First-principles data

Formula	Space group	System	Functional	Result
AsPtTa	Pnma, orthorhombic	(201) facet	PBEsol	γ_surf 1.09 J m-2
AsNiO5V	Pnma, orthorhombic	-	r2SCAN+U	ρ_calc 4.75 g/cm3; ΔE vs. competing phases 50 meV per atom
K9Mo5O24SrTc	P1, triclinic	-	an optimally tuned hybrid (PBE-based)	tuned short-range Fock exchange fraction α 29.2 %; spread of the WF selected for tuning 2.95 Å²
LiMnSe2	Pbcn	-	r2SCAN	elastic shear modulus 24 GPa; Young's modulus of elasticity 64 GPa
Nb8Si	R-3, rhombohedral	-	r2SCAN	ρ_calc 8.14 g/cm3; ΔE vs. competing phases 118 meV per atom; E_coh per atom 6.34 eV/atom; DOS at the Fermi level 0.98 per eV per atom
GeTaO4	Pnna	-	r2SCAN	atomic volume 11.7 Å³/atom
SrIn2Ge6As2	P-3m1	-	r2SCAN	elastic shear modulus 43 GPa; Young's modulus of elasticity 104 GPa
Ca4NiO5	Pmma	-	r2SCAN+U	ρ_calc 3.90 g/cm3; ΔE vs. competing phases 43 meV per atom